When MgFe4Sn6(100) surface (space group I-42m) (9.8 Å thick film) is calculated with HISS, the net spin moment is 0.98 Bohr magnetons per atom.